Simulation summary

When interstitial F paired with Nb replacing Zr in baddeleyite (ZrO2) (charge +1, spin 1/2, about C1 symmetry, nucleus: Zr with 7 O at 2.07 to 2.26 Å, 2.2 Å from the atom with the most spin) is calculated with r2SCAN on HSE06 geometries (remark: a lower, rearranged state exists; the isotropic part is numerically unsure by about 3 MHz; the isotropic part lacks core polarization; in a test radical the isotropic part was over 25% off the all-electron value), the isotropic hyperfine parameter a for zirconium-91 is 9.23 MHz.